| formula | symmetry | system | method | μ(Ti) far from the fault [μB] |
|---|---|---|---|---|
| IrAl | Pm-3m | Ti on Ir's site at the antiphase boundary on (110), with a shift of 1/2[1-11], after sliding sideways from the ideal structure | r2SCAN meta-GGA | 1.47 |